Li4SrCTe in R3m, #160, (11-20) face, film 6.4 angstroms in thickness / DFT (LDA) (remark: doubtful: the cells may differ in a second way, such as a distortion that only some of them made, so their differences needn't come from the stated change) / surface energy: 0.67 J/m²
IrWO4 in Cmmm, #65, (010) face, film 10.0 angstroms in thickness / DFT-r2SCAN (remark: doubtful: it includes the strain energy of another functional's geometry) / surface energy: 1.10 J/m²